Task: estimate the RPBE//r2SCAN+rVV10 result for the reaction Mo* + 2 HCOOH(g) → Mo(HCOO)2(g) + H2(g) at the added Mo atom (originally bonded to 4 Mo) on Mo(110) with an adatom (1.75 nm² cell) (remark: not checked against measurements).
Answer: ΔE$_{rxn}$ per atom removed (overall reaction) 1.51 eV

Task: estimate the r2SCAN+rVV10 result for polar orthorhombic ZrO$_2$ (space group 29) with cation-site Sc at 6.25% and compensating O vacancies on 1.56% of the O sublattice (biaxially strained (+1%) (111) film, single Zr$_{30}$Sc$_2$O$_{63}$ SQS, coherent polarization reversal, O-crossing path through Pbcm (cation planes traversed)) (remark: this method missed its lab check; real films switch at far lower fields).
Answer: intrinsic coercive field from max. dE/dP along the path, forward switching 15.2 MV/cm and intrinsic coercive field from the maximum slope of the switching path, backward 15.1 MV/cm

Q: What does rev-vdW-DF2 give for Mg_Cu in Cu(100) (site depth 3.6 Å)?
A: The vertical offset of Mg above the highest atoms of the clean substrate is -3.50 Å, the off-center displacement of Mg is 0.05 Å, the nearest-neighbor Mg–Cu distance is 2.58 Å, the q$_{Bader}$(Mg) is 1.50 e and the max. host atom displacement is 0.11 Å.

Q: What does HSE06-D3(BJ)//r2SCAN+rVV10 give for the etch step (*Si)2SiBr2 + HBr(g) → (*Si)SiBr3 + *SiH (HBr breaking the Si-Si back bond; once the site has reacted with 1 HBr) on Si(100)-(2×1), with one H on each dimer atom (1.18 nm² cell) (remark: not checked against measurements)?
A: The adsorption energy ΔE$_{ads}$ of the unreacted species (more negative = more strongly bound) is -0.24 eV and the reaction energy ΔE$_r$ (product relative to isolated reactants) is -0.50 eV.

Task: estimate the HSE06 result for tetragonal (P42/nmc) HfO2 with N on 3.12% of the anion sites and F on 3.12% of the anion sites (fully relaxed Hf$_{32}$O$_{60}$N$_2$F$_2$ supercell) (remark: the same calculation in r2SCAN+rVV10 missed its lab check; the tetragonal cell is distorted, and is tetragonal only on average).
Answer: ⟨ε^S⟩, static relative permittivity 27.2, lowest principal clamped static permittivity ε^S 19.0, intermediate principal static κ at fixed strain 29.7 and ε$_{max}$^S (static, largest principal value) 33.0

Q: What does PBEsol give for wurtzite-type Al$_{0.75}$Sc$_{0.25}$N with gallium substituted on 8.33% of the cation sites ((0001) epitaxial film, biaxial strain of +2%, alloy modelled by one Al$_{32}$Sc$_{12}$Ga$_4$N$_{48}$ SQS, spatially uniform P reversal passing through hexagonal BN-like layers) (remark: the same calculation in r2SCAN+rVV10 missed its lab check; real films switch at far lower fields)?
A: The intrinsic coercive field from max. dE/dP along the path, forward switching is 16.4 MV/cm and the intrinsic coercive field from the maximum slope of the switching path, backward is 15.9 MV/cm.

Q: What does r2SCAN give for Hf on Al's site next to a vacancy of Al in wurtzite AlN (P63mc) (in the lowest form on its migration path) (remark: a rival form or path lies close; not checked against measurements)?
A: The algebraically smallest eigenvalue of P$_{ij}$, the elastic dipole tensor, in the -2 charge state with E$_F$ at the valence-band edge (positive if the crystal expands) is -12.8 eV, the P$_2$ (principal elastic dipole components ordered P$_1$ ≤ P$_2$ ≤ P$_3$, positive = expansive), q = -2, E$_F$ = E$_{VBM}$ is 26.9 eV and the largest eigenvalue of the defect force-dipole tensor at charge -2, with the Fermi level at the valence band edge (positive when the defect expands the lattice) is 29.8 eV.

Task: estimate the LDA result for strontium- and silicon-codoped wurtzite GaN, with 8.33% and 8.33% of cation sites occupied, respectively (zero stress, one Ga$_{40}$Sr$_4$Si$_4$N$_{48}$ special quasirandom structure (SQS)) (remark: not checked against measurements).
Answer: a lattice parameter 3.191 Å and cell length c 5.205 Å

Task: estimate the r2SCAN result for Cl on O's site in amorphous Ga2O3 (at an O site originally bonded to Ga at 1.81 Å, Ga at 1.89 Å, Ga at 1.90 Å) (remark: a learned potential made the glass; not checked against measurements; one site in one model; the ion has left its site, so it's more like an interstitial near a neutral vacancy).
Answer: (+/-) charge transition level below the CBM 0.09 eV

Task: estimate the PBEsol result for P42/nmc tetragonal ZrO$_2$ containing 6.25% germanium on the metal sites (epitaxially strained to the (111) plane of the polar phase at +3% biaxial strain, in its own lowest-energy orientation, single Zr$_{30}$Ge$_2$O$_{64}$ SQS) (remark: the same calculation in r2SCAN+rVV10 missed its lab check; the tetragonal cell is distorted, and is tetragonal only on average).
Answer: ⟨ε^S⟩, static relative permittivity 36.8, static permittivity normal to the film at fixed strain, with its fourfold axis at about 55° to the film's normal 28.9, lowest principal clamped static permittivity ε^S 21.2, intermediate principal static κ at fixed strain 32.3 and ε$_{max}$^S (static, largest principal value) 56.7

Q: What does r2SCAN give for a recoiling O atom in SiO2 (α-quartz structure, bonded to 2 Si, 180-atom cell at 0 K, kicked about 3° off [11-20], 22° from pointing at a bonded neighbour, on a line that passes 0.3 Å from the O atom 4.9 Å ahead, one trajectory after a recoil of 39.1 eV) (remark: not checked against measurements)?
A: The E$_{stored}$ (relaxed defect configuration) is 5.89 eV.

Q: What does r2SCAN+rVV10 give for calcium- and zirconium-codoped wurtzite GaN, with 8.33% and 8.33% of cation sites occupied, respectively (0 GPa, one Ga$_{40}$Ca$_4$Zr$_4$N$_{48}$ quasirandom supercell, spatially uniform +P to −P switching through P6_3/mmc) (remark: not checked against measurements)?
A: The barrier height for polarization switching is 340.0 meV per formula unit, the ΔE between final and initial polarization states, E$_{final}$ − E$_{initial}$, with dopants kept on their original sites is 13.3 meV per formula unit and the half of the polarisation reversal 2P_s along the c-axis is 123.0 μC cm⁻².

Q: What does optB88-vdW//rev-vdW-DF2 give for Ru(CH$_2$CHCH$_2$)* → Ru(CH$_2$CHCH)* + H* on Ru(0001) (remark: the same calculation in rev-vdW-DF2 missed its lab check)?
A: The transition-state energy relative to the adsorbed reactant is 0.57 eV.

Q: What does ωB97X-D3(BJ) give for the gas-phase reaction BCl3 + (CH3)2NNH2 → BCl2NHN(CH3)2 + HCl?
A: The first reactant's reacting B–Cl bond length is 1.74 Å, the Mayer bond order of the reacting B-Cl bond in the first reactant is 1.33, the first reactant's Hirshfeld charge on boron is 0.16 e, the separation between the H and N atoms of the second reactant's reacting bond is 1.01 Å and the Mayer bond index for the H-N bond that reacts in the second reactant is 0.99.

Task: estimate the r2SCAN+SOC + Boltzmann transport with a constant mean free path result for monoclinic Y$_5$Ru$_2$ (#15) (r2SCAN-relaxed structure, b < c < a) (remark: the same calculation in r2SCAN missed its lab check).
Answer: 295 K Hall concentration (unsigned, from the mean Hall coefficient) 0.870 ×10²² cm⁻³ and 295 K Hall mobility per nm of MFP 2.13 cm²/Vs

Task: estimate the LDA result for the polar Pca2₁ phase of Hf$_{0.25}$Zr$_{0.75}$O$_2$ with 3.12 cat.% Ge (zero stress, one Zr$_{24}$Hf$_7$GeO$_{64}$ special quasirandom structure (SQS)) (remark: not checked against measurements).
Answer: a lattice parameter 5.212 Å, b-axis lattice parameter 4.998 Å and cell length c 5.018 Å

Task: estimate the r2SCAN+rVV10 result for a freestanding (110)-oriented ZrO$_2$ thin film 8 cation layers thick, cut from the ferroelectric orthorhombic Pca2_1 phase (polar axis along c, 3 O replaced by NH on each surface per 37 Å² cell) (remark: not checked against measurements; sensitive to the arrangement of H; the k-mesh can miss a band edge).
Answer: ionization energy (IE) on the side with the higher vacuum energy 5.33 eV, surface ionization potential on the side where the vacuum level lies lower 4.88 eV, electron affinity (E$_{vac}$ − E$_C$), higher-E$_{vac}$ face 1.72 eV, depth of the conduction band minimum below the lower of the two surface vacuum levels 1.26 eV and computed energy band gap (counting any surface states) 3.6 eV

Q: What does LAK on r2SCAN geometries give for 3C-SiC (F-43m) with P on 3.7% of the Si sites (1.8×10²¹ cm⁻³) (periodic array of neutral dopants, at the undoped r2SCAN lattice, no spin-orbit coupling) (remark: not checked against measurements)?
A: The folding-corrected band slope dE/dk at the Fermi surface relative to the undoped band's is 0.99, the Bloch character of the unfolded band at the Fermi energy is 98 %, the phosphorus admixture in the band at the Fermi energy is 6.5 % and the fraction of the band on the replaced host atom prior to doping, at the Fermi surface is 2.6 %.

Q: What does TASK on r2SCAN geometries give for In2O3 (Ia-3) with W on 3.12% of the In sites (9.5×10²⁰ cm⁻³) (periodic array of neutral dopants, site beside 6 O, at the undoped r2SCAN lattice, site symmetry 2, no spin-orbit coupling) (remark: not checked against measurements; another form is close in energy, and other methods may prefer it)?
A: The projection of the CBM state onto W is 2.7 % and the minority-spin CBM minus majority-spin CBM is 0.061 eV.

Task: estimate the HSE06 ΔSCF on r2SCAN+rVV10 geometries result for an F atom (bonded to C; one of 5 alike) of intact adsorbed hexafluoroacetylacetone (enol) on amorphous HfO$_2$ with a surface OH density of 6.7 nm⁻² (surface concentration Γ = 0.84 nm⁻²) (remark: not checked against measurements; one small patch, and a learned potential made the glass; at best metastable, as a reacted form is lower; a bond of the surface opens).
Answer: F 1s CLS w.r.t. the C-bound F site of gas-phase H(hfac) (heavy-neighbour distance 1.34 Å) -1.52 eV

Task: estimate the PBE0-D3(BJ) result for the gas-phase reaction Rh(iPr-amd)(chd) + H2 → RhH(chd) + HiPr-amd (chd: 1,3-cyclohexadiene, iPr-amd: N,N'-diisopropylacetamidinato).
Answer: modulus of the imaginary harmonic frequency of the transition structure 1127 cm-1, r$_{TS}$(H-H, breaking) 1.031 Å, d$_{TS}$(Rh-N), breaking bond 2.310 Å, d(N-H) of the forming bond in the transition state 1.364 Å and d(Rh-H) of the forming bond in the transition state 1.742 Å

Q: What does r2SCAN give for a Ga atom (bonded to 4 O; to 5 O without the defect; 2.33 Å from the defect) at an O vacancy (charge 0; the missing O was bonded to 1 Ga and 3 Zn; nearest metals Zn at 1.3 Å, Zn at 1.6 Å, Zn at 1.8 Å, Ga at 2.3 Å and Zn at 3.3 Å) in amorphous gallium zinc oxide with an atomic Ga:Zn ratio of 1:5 (remark: not checked against measurements; a learned potential made the glass; with the core hole its sign may differ)?
A: The initial-state ΔBE(Ga 1s) vs. the Ga mean in the defect-free film is 0.01 eV and the Ga 1s binding energy shift without final-state effects, relative to the same atom in the absence of the defect is 0.13 eV.

Q: What does RPBE//rev-vdW-DF2 give for CH$_2$CHCH* → CHCHCH* + H* on Al/Ir-terminated IrAl(110)?
A: The transition-state energy relative to the adsorbed reactant is 0.38 eV.

Task: estimate the HSE06 (relaxed in HSE06) result for F on O's site in amorphous InGaZnO4 (cooled at 270 K/ps) (remark: a learned potential made the glass; not checked against measurements; the sites that gave a value needn't be typical).
Answer: std. dev. of ΔE$_r$ among sites (O vacancy filling, reactant ½F$_2$, charge state 0 to +1, Fermi level at the CB minimum) 0.39 eV and std. dev. of ΔE$_r$ among sites (O vacancy filling, reactant ½F$_2$, charge state +2 to +1, Fermi level at the CB minimum) 0.56 eV